Simulation summary

r2SCAN+rVV10//rev-vdW-DF2 run on adsorbed hydrogen atom on a rhodium (111) surface already carrying 1.9 cyclopentadienyl ligands per square nanometer, lateral cell area: 1.57 nm² (remark: the same calculation in rev-vdW-DF2 missed its lab check on clean surfaces; the slab's lower magnetic state isn't used; the clean surface's cell may differ in width) finished: ΔE_ads relative to the clean surface (positive = weaker adsorption) = 0.02 eV
r2SCAN+rVV10//rev-vdW-DF2 run on N2H4 adsorbed on Ru(0001) precovered with 1.9 (Cp) per nm², 1.59 nm² cell (remark: the same calculation in rev-vdW-DF2 missed its lab check on clean surfaces; the clean surface's cell may differ in width) finished: ΔE_ads relative to the clean surface (positive = weaker adsorption) = 0.45 eV
r2SCAN+rVV10//rev-vdW-DF2 run on MoCl5 adsorbed on Mo(110) precovered with 7.1 CH3 per nm², 1.12 nm² cell (remark: the same calculation in rev-vdW-DF2 missed its lab check on clean surfaces; the layer rearranges into a higher form than its reference, and a lower one may exist; an adsorbed state may be short-lived; it may split as it lands) finished: ΔE_ads relative to the clean surface (positive = weaker adsorption) = 4.51 eV
RPBE//rev-vdW-DF2 run on adsorbed IrF6 on Ir(111) with preadsorbed Si at 7.8 atoms/nm², lateral cell area: 1.03 nm² (remark: the same calculation in rev-vdW-DF2 missed its lab check on clean surfaces; the surface itself rearranges; an adsorbed state may be short-lived; it may split as it lands; it binds differently on the clean surface) finished: ΔE_ads relative to the clean surface (positive = weaker adsorption) = -2.29 eV